DFT results

Task: estimate the one-shot HSE06 on r2SCAN+rVV10 orbitals and geometries result for a freestanding HfO2 membrane with (001) faces and 6 cation layers, derived from the polar oIII polymorph (Pca2_1) (spontaneous polarization along c, positive termination gains 1 F⁻ and negative termination gains 1 H⁺, both per 26 Å²) (remark: not checked against measurements; rough, as the bare film leaves this phase).
Answer: reaction energy relative to the bare film per pair of charges added to the surfaces, with uptake of HF (negative if favorable) -0.603 eV